{"compound": "AuCd-type MoIr", "system": "biaxial ε∥ = -1%, (001) plane", "method": "HSEsol+SOC", "electronic density of states near the Fermi level (within about 0.2 eV) [states/eV per atom]": 0.537, "mean magnitude of the group velocity on the Fermi surface [10⁵ m/s]": 6.280, "strain energy per atom [meV atom⁻¹]": 7.111, "direction-averaged in-plane stress σip (positive for tension) [GPa]": -7.897}
{"compound": "As1 Ba1 O6 Pd1", "space_group": "No. 149", "method": "DFT-HSE06", "electronic density of states near the Fermi level (within about 0.2 eV) [states/eV per atom]": 0.440}
{"compound": "Cu1 Mg1 Sc1", "space_group": "No. 107", "method": "WC", "electronic density of states near the Fermi level (within about 0.2 eV) [states/eV per atom]": 0.757, "mean magnitude of the group velocity on the Fermi surface [10⁵ m/s]": 4.452}
{"compound": "NiAlGe", "space_group": "F-43m", "system": "+0.8% uniaxial strain along [110]", "method": "MS-PBEl", "electronic density of states near the Fermi level (within about 0.2 eV) [states/eV per atom]": 0.334, "mean magnitude of the group velocity on the Fermi surface [10⁵ m/s]": 9.123, "strain energy per atom [meV atom⁻¹]": 0.352, "uniaxial stress σ (positive in tension) [GPa]": 0.944}
{"compound": "Cu5 S1 Sc1", "space_group": "No. 123", "system": "with the lattice vectors of ScPd₅S", "method": "DFT (LDA)", "electronic density of states near the Fermi level (within about 0.2 eV) [states/eV per atom]": 0.519}
{"compound": "delta-tungsten mononitride", "space_group": "No. 187", "system": "biaxial ε∥ = -1%, (101̄0) plane", "method": "DFT-r2SCAN", "electronic density of states near the Fermi level (within about 0.2 eV) [states/eV per atom]": 0.481, "mean magnitude of the group velocity on the Fermi surface [10⁵ m/s]": 7.486, "strain energy per atom [meV atom⁻¹]": 5.352, "direction-averaged in-plane stress σip (positive for tension) [GPa]": -8.634}
{"compound": "Pt2 Sc1 Y1", "space_group": "No. 38", "method": "SCAN+rVV10", "electronic density of states near the Fermi level (within about 0.2 eV) [states/eV per atom]": 0.705, "mean magnitude of the group velocity on the Fermi surface [10⁵ m/s]": 4.301}
{"compound": "Cu3 Ga1 Ti2", "space_group": "No. 166", "system": "with the lattice vectors of Sc₂Cu₃Ga", "method": "DFT-HSE06", "electronic density of states near the Fermi level (within about 0.2 eV) [states/eV per atom]": 0.448, "near-EF spin polarization [%]": -7.88, "largest local magnetic moment (spin contribution) [μB]": 1.412}